DFT results

tetragonal YCu2Si2 (#139) (pair: Cu Si) was studied in PET-MAD scaled to r2SCAN, in a cluster expansion on structures that the potential relaxed and DFT didn't (remark: or higher), where its temperature at which the structure becomes fully disordered in a machine-learning potential's cluster expansion, rescaled to DFT equals 4000 K.